With PBEsol at r2SCAN's lattice, we obtain for a defect pair of substitutional S on the C site and substitutional Sc on the Si site in 4H-SiC (P6<sub>3</sub>mc) (4H, q = +1, point group C3v) an average distance between the defect S atom and 3 neighboring Si atoms of 2.173 angstrom. Calculations on a defect pair of As at a substitutional site and S at a substitutional site in diamond cubic Si (0 charge state, slightly distorted from C3v to Cs) with HSE06 at r2SCAN's lattice yield an average distance between the defect S and its 3 neighbouring Si atoms in a supercell of 64 lattice sites sampled at a single k-point of 2.290 angstrom.